| crystal | space group | case | functional | shortest Si-C distance (among the unstrained crystal's neighbours, at the highest stress) [Å] | longest Si-C distance (among the unstrained crystal's neighbours, at the highest stress) [Å] |
|---|---|---|---|---|---|
| hexagonal SiC | P6_3mc | WZ, [2-1-10] tension, other σ_ij = 0 | r²SCAN | 1.87 | 2.18 |